Simulation summary

With r²SCAN+rVV10, we obtain for the reaction Si-N + HF → Si-F + H-N of one molecule with one Si-N bond in hydrogenated amorphous silicon carbonitride (SiCN:H) with 39% H (modelled as Si36N22C28H54) (at one 1.73 Å bond picked as typical, with the attacked Si bonded to 1 H and 3 N, and the leaving N to 3 Si at angles of 100° and 131° to the bond) (remark: not checked against measurements; the glass is a bond-switching model) a reactant complex energy with respect to the isolated molecule and the empty glass of -0.59 eV. With CCSD(T)//ωB97X-D3(BJ), we obtain for the splitting of a free [CuF]2 molecule into two separate CuF monomers (remark: not checked against measurements) a 0 K bond dissociation energy of 1.97 eV. With PBEsol, we obtain for a Ti vacancy defect adjacent to Nb replacing Ti (Vac(Ti)–Nb(Ti)) in C54-TiSi2 (lowest-energy structure on the migration pathway) (remark: a rival form or path lies close; not checked against measurements) a defect relaxation volume of -1.9 Å3. Calculations on a suspended (0001)-oriented film, 1.71 nm in thickness, of hexagonal Ru in P6_3/mmc (8-atomic-layer slab, ordered O adsorption on the top side at a coverage of 7.9 × 10¹⁴ atoms/cm²) with RPBE on rescaled r²SCAN geometries (remark: this method missed its lab check on elements' work functions) yield a (Φ_top + Φ_bottom)/2 of 5.18 eV. Calculations on nickel on a scandium site at a coherent twin boundary (CTB) on (111) in cubic ScAl3 in Pm-3m (twinned by reflection) with r²SCAN (VASP) yield a Q_Bader(Ni), site nearest the fault plane of -2.0 e, a minimum Ni–Al separation for the site nearest the fault plane of 2.316 Å, a Ni off-site displacement (site nearest the fault plane) of 0.82 Å, a Bader charge of Ni far from the fault of -2.0 e, a d_min(Ni–Al) far from the fault of 2.416 Å and an off-center displacement of Ni far from the fault of 0.75 Å. Calculations on Y replacing Sc (Y(Sc)) in monoclinic ordered Sc0.125Al0.875N in Cm (alloy with ordered site occupancies) with r2SCAN yield a distance between Y and its nearest neighbor N in the +1 charge state of 2.13 Å and an Y off-site displacement, q = +1 of 0.13 Å. Calculations on the reaction Al(CH3)3* + WCl5* → Al(CH3)3Cl* + WCl4* on W(110) with optB88-vdW//rev-vdW-DF2 (remark: this method puts whole depositions too far uphill; a bond is so stretched that an adsorbate may be little more than its pieces) yield a reaction energy at infinite separation of the adsorbed species of -0.90 eV. Calculations on zinc blende AlN with Lu on 25% of the cation sites (stress-free, one quasi-random Al36Lu12N48 cell) with HSE06 on r²SCAN+rVV10 geometries (remark: not checked against measurements) yield a valence-band-edge shift from the wurtzite phase, referenced to the anions of -0.12 eV and a conduction-band offset relative to the wurtzite phase, aligned at the anions of -0.54 eV.